Formula, Symmetry, Theory, Energy of mixing from WCr2 and WMo2 in the I4/mmm structure [meV/atom]
W2CrMo3, Amm2, RPA@r²SCAN, 10.71